Computed values

a learned potential, on a structure that the potential relaxed and DFT didn't predicts that Ni8 Sn1 Ti1 Zn6 (C2/m) has an equilibrium volume V_0 from ML force field relaxation only (no DFT relaxation) of 12.43 Å^3/atom, a MLIP formation energy (MLIP-relaxed structure, no DFT relaxation) of -0.279 eV per atom and a MLP-predicted formation energy with respect to competing phases for a structure relaxed by the MLP only, without DFT of 60 meV/atom.
r²SCAN predicts that C15 TaCo2 (Fd-3m) has a B_0 of 228 GPa.